Simulation summary

Mn5Al2SiB2 [P4/mbm]
functional: r²SCAN
nearest-neighbour bond length d(Mn–B): 2.06 angstrom
nearest-neighbour bond length d(Mn–Si): 2.38 angstrom
nearest-neighbour bond length d(Al–B): 2.40 angstrom

C5H3ClCuNS [P21/c]
functional: r2SCAN+rVV10
nearest-neighbour bond length d(C–H): 1.08 angstrom
nearest-neighbour bond length d(C–N): 1.34 angstrom
C–C nearest-neighbor distance: 1.38 angstrom
nearest-neighbour bond length d(C–Cl): 1.73 angstrom
nearest-neighbour bond length d(C–S): 1.75 angstrom
nearest-neighbour bond length d(Cu–N): 1.96 angstrom

Y3PdAl5 [P-62m]
functional: r²SCAN
nearest-neighbour bond length d(Pd–Al): 2.73 angstrom
Al–Al nearest-neighbor distance: 2.75 angstrom
nearest-neighbour bond length d(Y–Pd): 2.90 angstrom

CaAgAu2 [Pmmn]
functional: r²SCAN
nearest-neighbour bond length d(Ag–Au): 2.93 angstrom
nearest-neighbour bond length d(Ca–Au): 3.02 angstrom

Tl2UTe2O8 [P-1]
functional: r²SCAN
nearest-neighbour bond length d(U–O): 1.82 angstrom
nearest-neighbour bond length d(Te–O): 1.86 angstrom
nearest-neighbour bond length d(Tl–O): 2.50 angstrom

KLi2RhF6 [C2/c]
functional: r²SCAN
nearest-neighbour bond length d(Li–F): 1.83 angstrom
nearest-neighbour bond length d(Rh–F): 1.97 angstrom
nearest-neighbour bond length d(K–F): 2.58 angstrom

Zn2MnF6 [R3]
functional: r2SCAN+U
nearest-neighbour bond length d(Zn–F): 2.00 angstrom
nearest-neighbour bond length d(Mn–F): 2.07 angstrom

C11H15BINO4 [P21]
functional: r2SCAN+rVV10
nearest-neighbour bond length d(C–I): 2.10 angstrom